compound & symmetry & system & method & remark & result & measured \\
\hline
FeSTe & Pmn21 & (100)-oriented surface, 7.2 Å thick layer & PET-OMat-S (machine-learned potential) & - & γ_surf 0.8 J m⁻² & - \\
TaSe2 & - & sheet & DFT (PBEsol) & - & electron work function 4.7 eV & - \\
BaTiSO2 & P4/mmm & - & DFT (r2SCAN) & - & V/N 16 Å³ per atom & - \\
ordered Cd0.75Hg0.25S0.25Te0.5Se0.25 & Cm & - & DFT (r2SCAN) & - & E_form -0.5 eV atom⁻¹ & - \\
ordered Sn0.75Ge0.25O2 & Cmmm & In substituting for Sn (site 2 of 2), 1 out of 6 & DFT (PBEsol) & - & lattice constant a 6.667 angstrom; b 6.641 angstrom; c-axis length 6.309 angstrom; mean dopant-site bond length (CN = 6) 2.141 angstrom; relative variation of the volume per atom 1.359 % & - \\
Al2NiRu & P4/mmm & - & DFT (PBEsol) & without LO-TO splitting & highest Γ-point phonon frequency 387 cm⁻¹ & - \\
ordered Zr0.4Ti0.6N & R-3m & - & DFT (PBE) & - & density of states N(E) averaged over approximately E_F ± 0.4 eV 0.398 states/eV per atom & - \\
CNTi2 & P-3m1 & (10-10)-oriented surface, 10.4 Å thick layer & DFT (PBE) & - & average nearest-neighbor distance ⟨d_NN⟩ 2.099 angstrom; slab thickness between the outermost nuclei 8.956 angstrom; shortest interatomic distance 2.050 angstrom & - \\
ordered GaTe0.5Se0.5 & P3m1 & - & PBE+D3(BJ) & - & lattice constant a 3.932 angstrom; c-axis length 32.58 angstrom & - \\
ordered PbSe0.8Te0.2 & C2/m & (110)-oriented surface, 8.2 Å thick layer & DFT (PBE) & - & electron affinity (EA) 3.6 eV & - \\
CoNi4Si10 & C2/m & (001)-oriented surface, 8.1 Å thick layer & DFT (PBE) & - & average nearest-neighbor distance ⟨d_NN⟩ 2.316 angstrom; slab thickness between the outermost nuclei 7.176 angstrom; shortest interatomic distance 2.290 angstrom & - \\
Ga2PAs & P3m1 & - & HSE06@PBE & - & calculated minimum direct energy gap 1.616 eV & GaP0.5As0.5 (alloy, F-43m): smallest direct gap = 2.04 eV (polycrystal, 1e+17 carriers per cm³, 300 K, electroreflectance) \\
GeNiPt & I-4m2 & - & revPBE & - & density of states N(E) averaged over approximately E_F ± 0.4 eV 0.380 states/eV per atom & - \\
Mg3P2 & P-3m1 & - & DFT (PBEsol) & - & E_form -0.6 eV atom⁻¹ & Mg3P2 (cubic, Ia-3): formation enthalpy = -466 kJ/mol \\
fluorite-type CoSi2 & Fm-3m & Ga substituting for Si, 1 out of 16 & DFT (LDA) & - & density of states N(E) averaged over approximately E_F ± 0.4 eV 0.416 states/eV per atom & - \\
O5Ta2 & C2/m & (001)-oriented surface, 3.4 Å thick layer & DFT (PBEsol) & - & γ_surf 1.0 J m⁻² & - \\
hexagonal Pd2Si & - & (10-10)-oriented surface, 11.1 Å thick layer & DFT (LDA) & - & density of states N(E) averaged over approximately E_F ± 0.2 eV 0.254 states/eV per atom & - \\
Nb3S3SeTe2 & - & two-dimensional (2D) nanosheet & PET-OMat-S (machine-learned potential) & doubtful: the cell and its end members may not have kept one structure & ΔE_mix vs. isostructural 2D NbSSe and 2D NbSTe 0.586 meV/atom & - \\
ordered Ge0.875Sn0.125 & P3m1 & - & vdW-DF-cx & - & calculated energy gap between occupied and unoccupied states 0.000 eV & - \\
Cl8MnNa4Ni & P2/m & - & DFT (r2SCAN) & - & largest local magnetic moment (spin contribution) 4.441 Bohr magnetons & - \\
Au & Fm-3m & (111) surface, 12.0 Å film & LDA (VWN) & doubtful: it includes the strain energy of another functional's geometry & γ_surf 1.2 J m⁻² & Au (Fm-3m): mean surface energy = 1.4 J/m² (solid-vapor) \\
ordered Cd0.5Zn0.5Cl2 & - & two-dimensional (2D) nanosheet & revPBE+D3 & - & electron affinity (EA) 3.7 eV & - \\
ScSbSe2Te & R3m & - & SevenNet-l3i5+D3(BJ) (machine-learned potential) & without LO-TO splitting & highest Γ-point phonon frequency 238 cm⁻¹ & - \\
ordered Sn0.125Ge0.125Si0.75O2 & C2 & - & SevenNet-0 (machine-learned potential) & - & Hill shear modulus 28.41 GPa; Hill-averaged Young's modulus 51.47 GPa; ω_max(Γ) of the simulation cell 1165 cm⁻¹; alloy formation enthalpy from the C2 parent compounds GeSi3O8 and SnSi3O8 0.531 meV/atom & - \\